First-principles data

When InScN2 (#156) is calculated with LDA (remark: doubtful: it includes the strain energy of another functional's geometry), the formation energy is -1.29 eV/atom.
When FeCo4Ni2Pd (#6) is calculated with SevenNet-0 (machine-learned potential), the formation energy is 0.02 eV/atom.
When YRu2GaC (#63) is calculated with HSE06, the formation energy is -0.50 eV/atom.
We ran HSE06 on La2PdPtGe2N2 (P-4m2) (remark: doubtful: it includes the strain energy of another functional's geometry) and found that its formation energy is -1.06 eV/atom.
We ran r2SCAN on a 2D sheet of In3Ga3Se4Te2 and found that its formation energy is -0.56 eV/atom.
We ran r2SCAN on Sr2FeNbO6 (C2/m) (remark: not the ground state; doubtful: it includes the strain energy of another functional's geometry) and found that its formation energy is -2.86 eV/atom.
We ran WC on Ga2In3N5 (#12) (remark: doubtful: it includes the strain energy of another functional's geometry) and found that its formation energy is 0.10 eV/atom.
When InB2N3 (#176) is calculated with rVV10, the formation energy is -0.55 eV/atom.
We ran r2SCAN-L on U2N2S (P-3m1) (remark: doubtful) and found that its formation energy is -1.92 eV/atom.
When MnGe2 (#123) (ferromagnetic) is calculated with LDA, the formation energy is -0.09 eV/atom.
We ran PBEsol on AuPd4In (#65) and found that its formation energy is -0.31 eV/atom.
We ran HSE06 on La5As4Sb (R-3m) (remark: doubtful: it includes the strain energy of another functional's geometry) and found that its formation energy is -1.76 eV/atom.
When UPdSn (P6/mmm) is calculated with PET-OMat-S (machine-learned potential), the formation energy is -0.22 eV/atom.
We ran PBEsol on BaMn2F6 (#162) and found that its formation energy is -2.81 eV/atom.
We ran PBEsol on Y3MnAl3Pb2 (#189) and found that its formation energy is -0.42 eV/atom.
When CAl4Cl6O (#160) is calculated with rev-vdW-DF2, the formation energy is -1.04 eV/atom.
We ran OFR2 on YCuS2 (#12) (remark: doubtful: it includes the strain energy of another functional's geometry) and found that its formation energy is -1.52 eV/atom.
We ran PET-OMat-S (machine-learned potential) on TaVPt2Se8 (#2) (remark: doubtful: it includes the strain energy of another functional's geometry) and found that its formation energy is -0.47 eV/atom.
We ran OFR2 on KRuO3 (#14) (remark: doubtful: it includes the strain energy of another functional's geometry) and found that its formation energy is -1.28 eV/atom.
We ran MS-PBEl on Y3Li4Ge4 (#71) (remark: doubtful: it includes the strain energy of another functional's geometry) and found that its formation energy is -0.70 eV/atom.
We ran r2SCAN on YbRuIn2 (#63) (remark: doubtful) and found that its formation energy is -0.35 eV/atom.
We ran PET-OMAD-S (machine-learned potential) on Sn5Ge6C (#156) and found that its formation energy is 0.35 eV/atom.
When Zr4Ir4Si3Ge (#6) is calculated with TM (remark: doubtful: it includes the strain energy of another functional's geometry), the formation energy is -1.16 eV/atom.
When NiGaSi2O6 (R3) is calculated with PBEsol, the formation energy is -1.90 eV/atom.